{"compound": "As in −4% strained Si(001) in the presence of H (Δμ = −0.22 eV)", "method": "LDA", "excess surface free energy per unit area [J/m²]": 0.484, "surface-clearing potential [eV]": -1.00, "mean surface stress [N/m]": 1.05, "distance in Δμ to the closest phase boundary [eV]": 0.048, "segregation energy E_seg [eV]": -0.543}
{"compound": "Ge in −1% strained Si(001) in the presence of Sb (Δμ = −0.37 eV)", "method": "r2SCAN", "excess surface free energy per unit area [J/m²]": 0.706, "distance in Δμ to the closest phase boundary [eV]": 0.68, "segregation energy E_seg [eV]": -0.0466}
{"compound": "Bi in −2% strained Ge(001) in the presence of Sb (Δμ = −0.42 eV)", "method": "r2SCAN", "excess surface free energy per unit area [J/m²]": 0.667, "surface-clearing potential [eV]": -0.800, "distance in Δμ to the closest phase boundary [eV]": 0.38, "segregation energy E_seg [eV]": -2.12}
{"compound": "Ti5Sn3H8", "space_group": "P4/mmm", "method": "r2SCAN, for its lowest face", "surface formation energy per unit area [J/m²]": 0.35, "work function [eV]": 4.44}